Calculated properties

HSE06 gives a Si dopant on an Al site adjacent to an O dopant on a N site in w-AlN (lowest-energy structure taken separately for each charge) (remark: a charge isn't stable at this strain; not checked against measurements) a ΔE^f (q = -1, EF = Ev, hydrostatic, ΔV/V0 = +1.5%) of -65 meV, a strain-induced shift in formation energy under +2% in-plane biaxial strain on (001), q = -1, EF = E_VBM of -274 meV and a change in defect formation energy at +1% strain under uniaxial stress along [100] for charge state -1, most favorable orientation, Fermi level at the VBM of -68 meV.
HSE06 gives Si on Hf's site next to a vacancy of O in HfO2 (space group Pca21) (in its lowest form at each charge) (remark: the supercell may bias an open shell's anisotropy; a charge isn't stable at this strain; not checked against measurements) a ΔE^f (q = +1, EF = Ev, hydrostatic, ΔV/V0 = +1.5%) of 173 meV and a strain-induced shift in formation energy under +2% in-plane biaxial strain on (001), q = +1, EF = E_VBM of 44 meV.
HSE06 predicts that a W dopant on a Ga site in InGaZnO4 (space group P2/m) (cation-ordered supercell, global-minimum configuration found per charge state) (remark: the supercell may bias an open shell's anisotropy; a charge isn't stable at this strain; not checked against measurements) has a ΔE^f (q = +1, EF = Ev, hydrostatic, ΔV/V0 = +1.5%) of -136 meV and a strain-induced shift in formation energy under +2% in-plane biaxial strain on (001), q = +1, EF = E_VBM of 80 meV.
HSE06 gives an interstitial O atom adjacent to substitutional Zn in diamond cubic Si (lowest-energy structure taken separately for each charge) a ΔE^f (q = -1, EF = Ev, hydrostatic, ΔV/V0 = +1.5%) of -125 meV, a formation energy relative to the unstrained crystal at +2% biaxial strain in the (001) plane, most stable orientation, defect charge -1, Fermi energy at the valence band edge of -444 meV and a change in defect formation energy at +1% strain under uniaxial stress along [110] for charge state -1, most favorable orientation, Fermi level at the VBM of -158 meV.